Simulation summary

hydroxylated (001) surface of monoclinic ZrO2 with 7.5 bridging OH groups per nm², C atom (in C5H7O2; bonded to 3 H and C; one of 2 alike) of reacted acetylacetone (enol) (split into C5H7O2 (on Zr) and H (on O)), 0.93 nm⁻² coverage by PBEsol ΔSCF on r2SCAN+rVV10 geometries (remark: its lab check passed, but had no case like this; other products may be lower) -> C 1s BE (vs. E_vac of the adsorbate-free surface, one-point calibration to experiment) 289.76 eV